monoclinic Pd2Cu4Au3 in No. 12 by r2SCAN meta-GGA -> elastic constant (C44) 43.3 GPa, elastic constant (C55) 33.5 GPa, elastic constant (C66) 61.1 GPa, elastic constant (C15) 30.8 GPa, elastic constant (C25) -9.7 GPa, elastic constant (C35) -17.0 GPa
C12H22Br2MgN10O6 in P-1 by r2SCAN+rVV10 -> elastic constant (C11) 17.5 GPa, elastic constant (C12) 14.5 GPa, elastic constant (C13) 5.0 GPa, elastic constant (C22) 46.7 GPa, elastic constant (C23) 11.3 GPa, elastic constant (C33) 45.2 GPa
C16H18Cu3N2O18P4 in P-1 by r2SCAN+rVV10 -> elastic constant (C24) -6.2 GPa, elastic constant (C25) -8.6 GPa, elastic constant (C26) 30.2 GPa, elastic constant (C34) 8.3 GPa, elastic constant (C35) -19.7 GPa, elastic constant (C36) 1.2 GPa
orthorhombic ScZr5 in No. 38 by r2SCAN meta-GGA -> elastic constant (C44) 49.7 GPa, elastic constant (C55) 37.2 GPa, elastic constant (C66) 39.2 GPa
trigonal Sc3Ru2Ir in No. 164 by r2SCAN meta-GGA -> elastic constant (C11) 252 GPa, elastic constant (C12) 112 GPa, elastic constant (C13) 122 GPa, elastic constant (C33) 241 GPa, elastic constant (C44) 80.9 GPa, elastic constant (C14) 15.8 GPa
orthorhombic WIr2 in No. 62 by r2SCAN meta-GGA -> elastic constant (C11) 614 GPa, elastic constant (C12) 234 GPa, elastic constant (C13) 230 GPa, elastic constant (C22) 720 GPa, elastic constant (C23) 220 GPa, elastic constant (C33) 630 GPa
monoclinic Mg2Pt2Ge in No. 15 by r2SCAN meta-GGA -> elastic constant (C11) 218 GPa, elastic constant (C12) 87.0 GPa, elastic constant (C13) 73.1 GPa, elastic constant (C22) 132 GPa, elastic constant (C23) 78.3 GPa, elastic constant (C33) 106 GPa
cubic TiSe2 (titanium diselenide) in No. 227 by r2SCAN meta-GGA -> elastic constant (C11) 73.5 GPa, elastic constant (C12) 33.0 GPa, elastic constant (C44) 33.2 GPa